DFT results

Compound	Space group	Case	experiment	Method	Remark	Result
ordered In0.5Al0.5N	I-42d	(110) surface, 8.3 Å film	-	HSE	-	ionization potential 6.0 eV
CuC2N2S2	P-1	neutral vacancy on the Cu sublattice (V_Cu), 28-atom cell	-	DFT-LDA	-	density of states within about 0.4 eV of the Fermi level 0.376 states/eV per atom
akimotoite (magnesium metasilicate)	R-3	-	MgSiO3 (enstatite, Pbca): band gap = 8.8 eV (300 K, normal-incidence specular reflectance)	PBE+D3	-	calculated band gap 6.5 eV
vacancy-ordered double perovskite cesium hexachlorotungstate(IV)	Fm-3m	(111) surface, 12.2 Å film	-	GGA-PBE	-	work function 3.8 eV
CdInAlO4	R3m	-	-	PBE+D3	doubtful: it includes the strain energy of another functional's geometry	formation energy -1.9 eV per atom
Ta2Nb5WC2N6	I4mm	-	-	revTPSS	doubtful: it includes the strain energy of another functional's geometry	energy of mixing from TaNb3CN3 and TaW3CN3 in the P4mm structure 22.71 meV/atom
ZrSSe	P3m1	two-dimensional crystal, 5 layers	-	PET-MAD-S 1.6+D3(BJ) (machine-learned potential)	-	cleavage energy 0.4 J/m²
ordered Sr0.5Ba0.5H2	P4/mmm	(101) surface, 3.5 Å film	-	GGA-PBE	-	surface energy 0.3 J/m²